Calculated properties

Q: What does GGA-PBEsol give for a Hf-for-Zr substitution (site 1 of 2) in C4NbZr3 (space group R-3m) (1 in 12)?
A: The substitution energy E_sub is -0.08 eV.

Task: estimate the MACE-MPA-0 (machine-learned potential) result for Si substituting for As (next to 3 Ga and 1 In) in In3Ga2As2Sb3 (space group Cm) (1 in 6).
Answer: substitution energy E_sub 0.81 eV